Within GGA-PBEsol, Hf2Ta2Al3 (P6/mmm) is found to have a density of states within about 0.2 eV of the Fermi level of 0.713 states/eV per atom, a shear modulus (Hill average) of 84.90 GPa, a Young's modulus (Hill average) of 214.0 GPa, an elastic constant C11 of 303.8 GPa, an elastic constant C12 of 72.03 GPa and an elastic constant C13 of 87.64 GPa. LaSc2RhZn2 (No. 107) was studied in SG4, where its calculated band gap equals 0.00 eV. Within GGA-PBEsol, Si3C (No. 115) (biaxially strained by +1.6% in the (001) plane, cell otherwise fixed) is found to have a density of states within about 0.2 eV of the Fermi level of 0.129 states/eV per atom, a Drude plasma energy (mean over directions) of 1.728 eV, a Drude plasma energy (in the basal plane) of 1.894 eV, a resistivity times mean free path, ρλ (mean over directions) of 78.05 10⁻¹⁶ Ω m², a resistivity times mean free path, ρλ (in the basal plane) of 66.01 10⁻¹⁶ Ω m² and a resistivity times mean free path, ρλ (along c) of 122.9 10⁻¹⁶ Ω m². LaZrSbO6 (P312) was studied in PET-MAD-S 1.6 (machine-learned potential), where its lowest optical phonon at the zone centre (negative if imaginary) equals 106.0 cm⁻¹, its mean lattice thermal conductivity at 300 K equals 6.257 W/(m K), its lattice thermal conductivity across the c axis at 300 K equals 6.885 W/(m K), its lattice thermal conductivity along the c axis at 300 K equals 5.001 W/(m K) and its mean lattice thermal conductivity at 300 K with a single isotope of each element equals 6.283 W/(m K). Within BEEF-vdW, MnCuFe2Pt2Ni6 (No. 107) is found to have a magnetic moment of 1.07 μB per atom. PbZn3Se3Te (Pmm2) was studied in HSE, where its calculated smallest direct gap equals 1.821 eV. Within BEEF-vdW, AgCu2PS4 (Pmn21) is found to have a volume of 19.4 Å³ per atom. Ru6Ge2Si (P-6) (on the lattice of Pd6Ge2Si) was studied in DFT-LDA, where its density of states within about 0.2 eV of the Fermi level equals 1.502 states/eV per atom. Sc2TiN (No. 71) was studied in RPA@r2SCAN, where its formation energy equals -0.95 eV per atom. K2HSeI (No. 11) was studied in DFT-LDA, where its hole mass (harmonic mean over directions) equals 1.117 m_e. Within HSE, ZrIrCu (Cmcm) is found to have an elastic Debye temperature of 298.3 K. Within HSE, Ba2RuZnO6 (No. 225) (remark: not the ground state) is found to have a volume of 13.1 Å³ per atom.